Simulation summary

crystal	space group	method	result
Li7AsN4	P42/nmc, no. 137	r²SCAN	average Bader charge of Li 0.86 e; average Bader charge of As 2.02 e; average Bader charge of N -2.01 e
RbNa2LiI4	Cmcm	r²SCAN+rVV10	closest Li–I contact distance 2.69 Å; closest Na–I contact distance 3.15 Å; closest Rb–I contact distance 3.63 Å
sodium indium plutonium telluride (Na2InPuTe4)	P2/m, no. 10	r²SCAN+rVV10	density of states at the Fermi level 0.12 per eV per atom
cesium sodium platinum fluoride (CsNaPtF6)	P312, no. 149	r²SCAN	calculated direct band gap with SOC 3.10 eV
cesium bismuth neptunium selenide (Cs3Bi2NpSe6)	C2/m, no. 12	HSE06	calculated bandgap energy 2.06 eV
potassium manganese scandium selenide (K3MnSc3Se8)	R-3m, no. 166	r²SCAN+rVV10	magnetic moment per atom 0.00 μB per atom
pseudocubic Si3P4	P-43m, no. 215	r²SCAN	Pugh's ductility index (B/G) 1.27; P-wave velocity VP 7.81 km s⁻¹; sound velocity vT (shear mode) 4.84 km s⁻¹; average speed of sound 5.33 km s⁻¹; characteristic Debye temperature Θ 598 K; minimum lattice thermal conductivity 1.4 W/m·K
HfBr4 (hafnium tetrabromide)	P2/c, no. 13	r²SCAN+rVV10	average volume per atom 31.7 A^3/atom
scandium nitride (Sc6N5)	C2/m, no. 12	r²SCAN	Drude plasma energy ħΩ_p 3.00 eV; RMS Fermi velocity 4.68 ×10⁵ m/s; figure of merit ρ0λ 26.3 ×10⁻¹⁶ Ω m²; lowest free-carrier plasma energy 2.86 eV; maximum plasma frequency 3.24 eV; product of resistivity and electron mean free path along the most favourable axis 22.4 ×10⁻¹⁶ Ω m²
C13H9MnNO5	Imma	r²SCAN+rVV10	energy above hull (E_hull) 252 meV atom⁻¹; cohesive energy per atom 5.32 eV/atom; density ρ 1.61 g/cm³
BaPb2Sb2	R-3m	r²SCAN+rVV10	Im ε_inter at ħω = 0.5 eV 1.2; Im ε_inter at ħω = 0.75 eV 1.6; Im ε_inter at ħω = 1 eV 4.7; Im ε_inter at ħω = 1.25 eV 9.9; Im ε_inter at ħω = 1.5 eV 14; Im ε_inter at ħω = 2 eV 20
VCrCoSi	F-43m	r²SCAN	formation enthalpy -0.32 eV/atom
sodium scandium rhodium oxide (Na2Sc2RhO6)	C2/m, no. 12	r²SCAN shifted to the HSE06 gap	principal refractive index at 589 nm (axis inclined 36° to c) 1.90; refractive index at 589 nm for light polarized at 54° to a 2.05; n (E ∥ b, λ = 589 nm) 3.57
KYGe2O6	C2/c, no. 15	r²SCAN	average Bader charge of K 0.86 e; average Bader charge of Y 2.28 e; average Bader charge of Ge 2.48 e; average Bader charge of O -1.35 e
La-Co-Ni compound LaCoNi	P-6m2, no. 187	r²SCAN	density of states at the Fermi level 0.15 per eV per atom
barium silver silicide (BaAg6Si2)	P4/mmm, no. 123	r²SCAN	(ρλ)_max (worst transport axis) 17.9 ×10⁻¹⁶ Ω m²